Simulation summary

SrO-terminated tetragonal SrTiO3(001), initially bare, with 0.8 O per nm² each replaced by 2 F, in-plane supercell area: 1.21 nm2
functional: r²SCAN+rVV10
remark: from a provisional projection
mean F-Sr ICOHP (added F bonded to 2 Sr): -1.22 eV
mean F-Sr bond order ICOBI (added F bonded to 2 Sr): 0.14